Computed values

Calculations on Al1 Li1 Si1 (F$\bar{4}$3m, No. 216) with HSEsol yield a calculated widest gap near the Fermi level of 0.428 eV and a calculated gap between filled and empty levels of 0.428 eV.